crystal & space group & system & theory & median phonon mean free path for heat conduction [nm] & median heat-carrier speed [km s⁻¹] & thermal-conductivity-weighted median phonon lifetime [ps] \\
\hline
K2NiF4-type calcium orthosilicate & - & evaluated at temperature T = 600 K & DFT (r2SCAN) & 11 & 4.7 & 2.4 \\
AlGa$_{3}$P$_{4}$ & I$\bar{4}$2m, #121 & evaluated at temperature T = 300 K & DFT (r2SCAN) & 790 & 3.4 & 220 \\
NiKAsO$_{4}$ & R$\bar{3}$, #148 & evaluated at temperature T = 300 K & r2SCAN+U & 58 & 2.9 & 18 \\
Ba$_{2}$GdC$_{2}$O$_{6}$F$_{3}$ & Pbcn, #60 & evaluated at temperature T = 300 K & DFT (r2SCAN) & 21 & 2.2 & 8.0 \\
VSrO$_{3}$ & P$\bar{1}$, #2 & evaluated at temperature T = 600 K & r2SCAN+U & 2.6 & 2.6 & 0.87 \\
BaMn(PO4)2 & C2/m & at 600 K & r2SCAN+U & 1.6 & 2.5 & 0.60 \\
Ca$_{2}$SrBaTe$_{4}$ & P2/m, #10 & evaluated at temperature T = 600 K & r2SCAN+rVV10 & 17 & 1.8 & 8.3 \\
CuTmS$_{2}$ & Pnma, #62 & evaluated at temperature T = 300 K & DFT (r2SCAN) & 34 & 2.1 & 14 \\
CsGa$_{3}$Se$_{2}$O$_{6}$F$_{6}$ & P6$_{3}$mc, #186 & evaluated at temperature T = 300 K & DFT (r2SCAN) & 30 & 1.9 & 15 \\
Fe$_{2}$BP$_{3}$O$_{12}$ & P6$_{3}$/m, #176 & evaluated at temperature T = 300 K & r2SCAN+U & 69 & 4.0 & 19 \\
CaSr$_{2}$BaTe$_{4}$ & P2/m, #10 & evaluated at temperature T = 600 K & r2SCAN+rVV10 & 14 & 1.7 & 7.2 \\
Mg$_{2}$CaS$_{3}$ & P$\bar{3}$m1, #164 & evaluated at temperature T = 600 K & DFT (r2SCAN) & 6.0 & 3.4 & 1.9 \\
SrMgO2 & Pnma & at 300 K & DFT (r2SCAN) & 22 & 3.3 & 6.3 \\
CaSrTeSe & R3m, #160 & evaluated at temperature T = 300 K & r2SCAN+rVV10 & 26 & 2.0 & 13 \\
D-type erbium pyrosilicate & - & evaluated at temperature T = 300 K & DFT (r2SCAN) & 58 & 2.9 & 16 \\
HfMnCuSe$_{4}$ & Imma, #74 & evaluated at temperature T = 300 K & DFT (r2SCAN) & 68 & 1.9 & 27 \\
ZrSeS & P21/m & at 300 K & r2SCAN+rVV10 & 59 & 3.0 & 22 \\
dilanthanum triselenide & P2$_{1}$/m, #11 & evaluated at temperature T = 600 K & r2SCAN+rVV10 & 8.1 & 1.9 & 4.6 \\
zirconium monosulfide & P4/nmm, #129 & evaluated at temperature T = 600 K & DFT (r2SCAN) & 3.8 & 2.8 & 1.3 \\
Ca$_{2}$P$_{2}$S$_{6}$ & P2$_{1}$/c, #14 & evaluated at temperature T = 300 K & DFT (r2SCAN) & 15 & 2.7 & 5.3 \\
Cu2MnGaSe4 & I-42m & at 300 K & DFT (r2SCAN) & 120 & 2.1 & 52 \\
CsMgSb & P4/nmm & at 300 K & r2SCAN+rVV10 & 25 & 1.7 & 14 \\
ScRhTe & F-43m & at 600 K & DFT (r2SCAN) & 23 & 2.5 & 7.8 \\
VLa$_{2}$LiO$_{6}$ & P$\bar{1}$, #2 & evaluated at temperature T = 600 K & DFT (r2SCAN) & 7.5 & 2.7 & 2.9 \\